compound; system; theory; remark; adlayer thickness from the outermost atom of the uncoated surface to that of the adsorbates, disregarding hydrogen [Å]
bare Ru(0001); ordered monolayer of the thiol C11H25NS (R-SH → RS* + ½ H2, R = 11-aminoundecyl), 3.97 molecules per nm², 1 per cell; rev-vdW-DF2; this kind of calculation missed its lab check; 12.5